oxidation of the Ge-Ge bond of cluster-model germanium, Ge(GeH₃)₂(OH)-GeH₃, by H₂O₂ with added NH₃ in water, +3 explicit H2O, [etchant] = 1 mol/L, preassociated, alternative to the lowest path, single-step oxidation by PBE0-D3(BJ)/SMD//B3LYP-D4 (remark: this method missed its lab check; ωB97M-V's barriers for Ge and SiGe are far above those from measured etch rates) → Gibbs energy barrier at 25 °C (largest rise from the reactants or any minimum reached first) 93.8 kJ/mol
CoSi₂ (No. 225), Oᵢ diffusion by r2SCAN (remark: not checked against measurements; one hop wasn't confirmed by a DFT saddle, so a barrier may be higher) → migration barrier for diffusion in three dimensions (without zero-point energy) 1.14 eV, migration barrier for diffusion in three dimensions (with zero-point energy) 1.15 eV
clean Si(100) p(2×2) with buckled dimers, reaction AlCl3 → AlCl2* + Cl* (dissociative adsorption), calculated in a cell of 1.18 square nanometers by RPBE//r²SCAN+rVV10 (remark: r2SCAN+rVV10 missed its lab check on barriers; a lower path may exist; the saddle may be that of another motion) → activation barrier (from the adsorbed state) 0.44 eV, transition-state energy (relative to the separated reactants) -0.94 eV, reverse barrier 0.24 eV
InGaZnO4 (P2/m), N on O's site next to a vacancy of In, Ga and Zn ordered in rows, charge +1, C1 symmetry, local vibrational mode: the 2nd highest of 3 found about its light atoms, an asymmetric O-N-O stretch by RPBE at r²SCAN's lattice (remark: its lab check passed, but had no case like this; the defect has a further local mode, which wasn't calculated) → harmonic wavenumber 786 cm-1
β-ZrF4(-111), ligand transfer F* + TiCl4 → Cl* + TiFCl3, which hands Cl to a top Zr atom (originally bonded to 6 F), 1.80 nm² cell by r²SCAN+rVV10 (remark: not checked against measurements) → adsorption energy before reaction (negative if bound) -0.52 eV, reaction energy (from the separated reactants to the separated products) 0.06 eV, reaction energy (from the separated reactants to the adsorbed products, before desorption) -0.68 eV, desorption energy of the gaseous product 0.74 eV
MoC (No. 187), vacancy-mediated Ag diffusion, substitutional on the Mo site, paired with a Mo vacancy, chemical potentials limited by the elemental phases or spontaneous vacancy formation, competing compounds neglected by optB86b-vdW on r²SCAN geometries (remark: the same calculation in r2SCAN missed its lab check; diffusion in real samples may be far faster) → activation energy of diffusion with equilibrium vacancies (Mo-rich) 8.55 eV, activation energy of diffusion with equilibrium vacancies (C-rich) 8.10 eV
[LaCl₂(OH)(H₂O)₄] in water, PBPY-7, singlet by ωB97M-V/SMD//B3LYP-D4 with 12 explicit outer waters → total intrinsic atomic orbital charge on the outer waters 0.02 e
La₂O₃(0001) (hexagonal, hydroxylated, 10.0 OH/nm²), C atom (in C4H12N2Zr; bonded to 3 H and N; one of 4 alike) of the adsorbed product of the step O-H* + O-Zr(NMe2)3* → (O)2Zr(NMe2)2* + HNMe2 (earlier: Zr(NMe2)4 binds at O-H and loses NMe2 as HNMe2), areal coverage of 0.83 per square nanometer by r²SCAN on r²SCAN+rVV10 geometries (remark: one of several forms of this termination; the surface is metastable, as it has a lower form; the product may have lower forms; a little less sure, as it converged slowly) → Bader charge of C (with the core hole, counting its charge) -0.76 e, adsorbate's gain of Bader electrons with the core hole (which overstates the charge transfer) 0.14
PtAl₂ (No. 225), freestanding 1.08 nm (100) film, 7 atomic layers, Al-terminated on both sides, T = 300 K, transport along [011], projected onto atomic spheres by r2SCAN → share of the ballistic conductance (layer 1 from the top, Al) 9.8 %, share of the ballistic conductance (layer 2 from the top, Pt) 20.1 %, share of the ballistic conductance (layer 3 from the top, Al) 8.7 %, share of the ballistic conductance (layer 4 from the top, Pt) 22.6 %
the reaction SiH2Cl2* → SiHCl2* + H* on Si-terminated IrSi(011) (axes b < a < c) precovered with 5.1 F per nm², 1.57 nm² cell by r²SCAN+rVV10//rev-vdW-DF2 (remark: the same calculation in rev-vdW-DF2 missed its lab check on clean surfaces' barriers; any barrier to entering the layer is left out) → energy of the transition state relative to the gas-phase reactant -0.64 eV
α-cristobalite SiO2(101) with 4.9 single silanols per nm², band of the antisymmetric C-H stretch of CH3 bonded to C (12 modes per cell) at the reacting site after the step O-H* + Hf(OiPr)4 → O-Hf(OiPr)3* + iPrOH, 1.6 nm² cell by PBEsol (remark: such values missed their lab check in r2SCAN+rVV10; another conformer than in r2SCAN+rVV10; the product may have lower forms) → harmonic wavenumber (intensity-weighted mean) 3032 cm-1
the reaction SiH3Cl* → SiH3* + Cl* on Co/Si-terminated CoSi(100) precovered with 3.4 CO per nm², 1.17 nm² cell by rev-vdW-DF2 (remark: this method missed its lab check on clean surfaces' barriers; the barrier may be too high, as the path starts above the reactants' lowest state; the clean surface's value is doubtful) → energy of the transition state less that on the clean surface, both relative to the gas -0.02 eV